DFT results

Compound & Symmetry & Case & Theory & Result & observed \\
\hline
Ca-La-Ru compound CaLa$_{2}$Ru & #123 & - & DFT (PBEsol) & density of states N(E) averaged over approximately E$_{F}$ ± 0.2 eV 1.147 states/eV per atom; modulus of rigidity (Hill average) 6.58 GPa; Young's modulus (Voigt–Reuss–Hill average) 18.57 GPa; C$_{11}$ 69.02 GPa; C$_{12}$ 21.04 GPa; C$_{13}$ 20.14 GPa & - \\
Nb-Rh compound NbRh$_{2}$ & #227 & - & HSE12 & density of states N(E) averaged over approximately E$_{F}$ ± 0.2 eV 1.032 states/eV per atom & - \\
MnGaGe (manganese gallium germanide) & #129 & applied [110]–[001] shear of +2.25% & GAM & density of states N(E) averaged over approximately E$_{F}$ ± 0.2 eV 0.558 states/eV per atom; spin polarization near the Fermi level -25.78 %; largest on-site spin moment 3.286 μB; energy difference ΔE with respect to the unstrained lattice 1.522 meV atom⁻¹; τ$_{shear}$ 1.312 GPa & unstrained MnGaGe (Cu2Sb type, P4/nmm): ordered moment 1.66 μB (for Mn, M(I) site) \\
Zr5Ru & Cmmm & on the lattice of Nb5Ru & SG4 & density of states N(E) averaged over approximately E$_{F}$ ± 0.2 eV 0.983 states/eV per atom & - \\
Gd2MnFe2 & Immm & at 5 GPa & DFT (PBEsol) & density of states N(E) averaged over approximately E$_{F}$ ± 0.2 eV 1.053 states/eV per atom; spin polarization near the Fermi level 1.47 %; largest on-site spin moment 7.085 μB & - \\
Fr$_{2}$CuCl$_{5}$ (francium copper chloride) & #123 & - & AM05 & density of states N(E) averaged over approximately E$_{F}$ ± 0.2 eV 0.590 states/eV per atom; spin polarization near the Fermi level 33.89 %; largest on-site spin moment 0.212 μB & - \\
CdZnPb2Sb4 & I-4 & - & MS0 & density of states N(E) averaged over approximately E$_{F}$ ± 0.2 eV 0.127 states/eV per atom & - \\
Y-Ti-Cu compound YTiCu$_{2}$ & #123 & - & HSE12s & density of states N(E) averaged over approximately E$_{F}$ ± 0.2 eV 0.513 states/eV per atom; spin polarization near the Fermi level -9.93 %; largest on-site spin moment 1.152 μB & - \\
SnGeSi & #164 & (0001) biaxial strain, ε = +3% & HSEsol & density of states N(E) averaged over approximately E$_{F}$ ± 0.2 eV 0.030 states/eV per atom & - \\
Ta3W & P2/m & - & DFT (LDA) & density of states N(E) averaged over approximately E$_{F}$ ± 0.2 eV 0.968 states/eV per atom; average Fermi velocity 5.167 10⁵ m/s & - \\
Pt-Au compound Pt$_{5}$Au & #123 & - & TPSS & density of states N(E) averaged over approximately E$_{F}$ ± 0.2 eV 1.500 states/eV per atom & - \\
Mg-Rh-Al compound MgRh$_{2}$Al & #123 & - & DFT (r2SCAN) & density of states N(E) averaged over approximately E$_{F}$ ± 0.2 eV 0.282 states/eV per atom; average Fermi velocity 7.746 10⁵ m/s; modulus of rigidity (Hill average) 100.2 GPa; Young's modulus (Voigt–Reuss–Hill average) 252.2 GPa; C$_{11}$ 313.2 GPa; C$_{12}$ 98.66 GPa & - \\
Au$_{2}$In$_{2}$BiSb (gold indium bismuth antimonide) & #115 & (001) biaxial strain, ε = +2% & hybrid DFT (HSE06) & density of states N(E) averaged over approximately E$_{F}$ ± 0.2 eV 0.313 states/eV per atom; energy difference ΔE with respect to the unstrained lattice 6.296 meV atom⁻¹; average in-plane normal stress (+ tensile, − compressive) 1.590 GPa & - \\
Ba-Ag-Al compound BaAgAl & #129 & keeping the BaAgSn lattice & SOGGA & density of states N(E) averaged over approximately E$_{F}$ ± 0.2 eV 0.973 states/eV per atom & - \\
Al$_{3}$BP$_{3}$Sb & #156 & 4 GPa & hybrid DFT (HSE06) & density of states N(E) averaged over approximately E$_{F}$ ± 0.2 eV 0.103 states/eV per atom & - \\
In-Ti-Ga compound InTiGa$_{2}$ & #123 & - & AM05 & density of states N(E) averaged over approximately E$_{F}$ ± 0.2 eV 0.633 states/eV per atom; average Fermi velocity 5.060 10⁵ m/s & - \\
HfIrCuAl & F-43m & - & r2SCAN+SOC & density of states N(E) averaged over approximately E$_{F}$ ± 0.2 eV 0.579 states/eV per atom; average Fermi velocity 4.081 10⁵ m/s & - \\
TaTiW & Imma & - & DFT (LDA) & density of states N(E) averaged over approximately E$_{F}$ ± 0.2 eV 0.973 states/eV per atom & - \\
La-Ti-Pt-Al compound LaTiPt$_{2}$Al & #119 & keeping the SrTiPt$_{2}$Al lattice & DFT (PBEsol) & density of states N(E) averaged over approximately E$_{F}$ ± 0.2 eV 1.056 states/eV per atom; direction-averaged ω$_{p}$ 2.887 eV; in-plane Drude plasma frequency 3.340 eV; ħω_p,c 1.640 eV; ρ$_{0λ}$ averaged over transport directions 17.00 10⁻¹⁶ Ω m²; bulk resistivity × MFP, basal plane 12.97 10⁻¹⁶ Ω m² & - \\
NiIr2 & P-3m1 & - & DFT (r2SCAN) & density of states N(E) averaged over approximately E$_{F}$ ± 0.2 eV 1.182 states/eV per atom; average Fermi velocity 4.267 10⁵ m/s; modulus of rigidity (Hill average) 177.9 GPa; Young's modulus (Voigt–Reuss–Hill average) 451.3 GPa; C$_{11}$ 608.1 GPa; C$_{12}$ 214.1 GPa & - \\
BaCaCu$_{4}$Si$_{4}$ (barium calcium copper silicide) & #65 & - & rMS-RPBEl & density of states N(E) averaged over approximately E$_{F}$ ± 0.2 eV 0.376 states/eV per atom & - \\
Ca-Ti-Pt-Sn compound CaTiPt$_{2}$Sn & #119 & - & r2SCAN+SOC & density of states N(E) averaged over approximately E$_{F}$ ± 0.2 eV 0.699 states/eV per atom & - \\
Sc$_{2}$As (scandium arsenide) & #129 & - & DFT (LDA) & density of states N(E) averaged over approximately E$_{F}$ ± 0.2 eV 0.742 states/eV per atom; modulus of rigidity (Hill average) 65.55 GPa; Young's modulus (Voigt–Reuss–Hill average) 161.2 GPa; C$_{11}$ 167.8 GPa; C$_{12}$ 60.41 GPa; C$_{13}$ 52.74 GPa & - \\
C15 NbCr2 & Fd-3m & -0.8% uniaxial strain along [001] & LAK & density of states N(E) averaged over approximately E$_{F}$ ± 0.2 eV 0.916 states/eV per atom; energy difference ΔE with respect to the unstrained lattice 0.371 meV atom⁻¹; uniaxial normal stress (compression negative) -0.967 GPa & - \\
Nd2AuZnSi2 & P-6m2 & at 4 GPa & WC & density of states N(E) averaged over approximately E$_{F}$ ± 0.2 eV 1.564 states/eV per atom; spin polarization near the Fermi level 85.69 %; largest on-site spin moment 3.590 μB & - \\
TiVC$_{2}$ (titanium vanadium carbide) & #160 & - & r2SCAN+rVV10 & density of states N(E) averaged over approximately E$_{F}$ ± 0.2 eV 0.580 states/eV per atom; average Fermi velocity 2.457 10⁵ m/s & - \\
Y-Pd compound YPd & #63 & - & vdW-DF & density of states N(E) averaged over approximately E$_{F}$ ± 0.2 eV 0.704 states/eV per atom; average Fermi velocity 4.703 10⁵ m/s & - \\
V3Al & Pm-3n & - & HSE12 & density of states N(E) averaged over approximately E$_{F}$ ± 0.2 eV 0.543 states/eV per atom; spin polarization near the Fermi level -63.39 %; largest on-site spin moment 0.534 μB & - \\
TaCo$_{2}$B$_{2}$ (tantalum cobalt boride) & #139 & (110) biaxial strain, ε = -2.25% & DFT (LDA) & density of states N(E) averaged over approximately E$_{F}$ ± 0.2 eV 0.541 states/eV per atom & - \\
Sn7Ge & Cm & at 6 GPa & vdW-DF-cx & density of states N(E) averaged over approximately E$_{F}$ ± 0.2 eV 0.077 states/eV per atom & - \\
NiPd$_{5}$GeSi$_{2}$ & #38 & - & AM05 & density of states N(E) averaged over approximately E$_{F}$ ± 0.2 eV 0.214 states/eV per atom & - \\
Ca-La-Co-Cu compound CaLaCoCu & #38 & - & hybrid DFT (HSE06) & density of states N(E) averaged over approximately E$_{F}$ ± 0.2 eV 0.597 states/eV per atom & - \\